First-principles data

Calculations on trigonal TaVMoO6 (P-31c) with r²SCAN+U yield a formation energy of -2.58 eV/atom.